Calculated properties

Task: estimate the GLLB-SC result for SnGeSSe (space group Pmc2_1).
Answer: effective mass of electrons 0.33 m₀

Task: estimate the TPSS result for ordered Sn0.5Si0.5O2 (space group Fmmm).
Answer: effective mass of electrons 0.54 m₀

Task: estimate the DFT-PBE result for ordered Zn0.5Hg0.5S (space group Cm).
Answer: effective mass of electrons 0.08 m₀

Q: What does DFT-PBE give for CdPb3Te4 (space group C2/m) (remark: doubtful: the gap is so narrow that the bands may be inverted)?
A: The effective mass of electrons is 0.15 m₀.

Q: What does LAK give for a 2D slab of B2CSe (space group R3m) (3 layers thick)?
A: The effective mass of electrons is 0.74 m₀.

Q: What does PBEsol+D3 give for a sheet of beta-GaS (space group P63/mmc) (4 layers)?
A: The effective mass of electrons is 0.47 m₀.

Q: What does DFT-PBEsol give for Al5LiO8 (space group Pmna)?
A: The effective mass of electrons is 0.40 m₀.

Q: What does DFT-PBEsol give for ferroelectric LiTaO3 (space group R3c)?
A: The effective mass of electrons is 1.01 m₀.